First-principles data

| formula | symmetry | system | functional | remark | atomic spin population (Voronoi partitioning) [electrons] |
|---|---|---|---|---|---|
| alpha-quartz SiO2 | P3_221 | cadmium at the silicon position (CdSi), charge +1, spin 3/2, about C1 symmetry, nucleus: Si with 4 O at 1.59 to 1.66 Å, 3.78 Å from the atom with the most spin | DD-PBE0 on HSE06 geometries | a lower, rearranged state exists | -0.009 |
| orthorhombic HfO2 | Pca2_1 | zirconium–titanium defect pair (ZrHf–TiHf), charge +1, spin 1/2, about C1 symmetry, nucleus: Hf with 7 O at 2.09 to 2.23 Å, 2.14 Å from the atom with the most spin | r2SCAN on HSE06 geometries | a lower, rearranged state exists; the electron may be partly the host's own | -0.009 |